First-principles data

RbLi3S2 in C2/m, +0.75% biaxial strain in the (100) plane by DFT-HSE06 -> maximum first-shell bond length around lithium 2.809 Å, ε⊥ (normal to the (100) plane) -0.639 %
trigonal intermetallic Au4Ga3Bi3 in P3m1, -0.5% biaxial strain in the (0001) plane by DFT-HSE06 -> calculated energy gap 0.0 eV
orthorhombic intermetallic LaPdZn in Pnma, -2% uniaxial strain along [001] by DFT-r2SCAN -> mean atomic volume 21 Å³ per atom
rhombohedral iron cobalt silicide Fe2Co2Si in R-3m by DFT-PBEsol -> theoretical density 8.045 g/cc, average nearest-neighbor distance 2.372 Å, a-axis lattice constant 3.889 Å, length of lattice vector c 12.18 Å, ⟨dNN⟩ (Si site, 14-fold coordination) 2.555 Å
Ca2Zn5Al2 in P4/mmm by DFT-r2SCAN -> theoretical density 4.333 g/cc, average nearest-neighbor distance 2.720 Å, a-axis lattice constant 4.402 Å, length of lattice vector c 9.116 Å, mean first-shell distance at the Zn site 2.861 Å
trigonal Ta2SiSeTe in P3m1, -2% uniaxial strain along [1-100] by r2SCAN+D3(BJ) -> near-Fermi-level density of states (DOS, window half-width ≈ 0.2 eV) 0.249 states/eV per atom, E(ε) − E(0) 3.936 meV/atom, uniaxial stress (tension positive) -2.982 GPa
monoclinic In2PAs in Pm, +1.5% biaxial strain in the (100) plane, other dimensions held by DFT-r2SCAN -> calculated smallest direct gap 0.333 eV
monoclinic Ba3Sr2CaPd3Ag3 in C2, +2% biaxial strain in the (100) plane by DFT (LDA) -> near-Fermi-level density of states (DOS, window half-width ≈ 0.4 eV) 0.515 states/eV per atom
NiAs-type TiTe, at 3 GPa by DFT-r2SCAN -> volumetric strain -3.192 %
tetragonal intermetallic CaCoSn2 in P4/nmm, at 6 GPa by BEEF-vdW -> mean atomic volume 21 Å³ per atom
trigonal strontium lead vanadium oxide SrPbV2O8 in P-3 by PET-MAD-S 1.6+D3(BJ) (machine-learned potential) -> bulk modulus B0 29 GPa
hexagonal Ti4GaC2O in P-6m2 by DFT-PBEsol -> heat of formation -1.4 eV per atom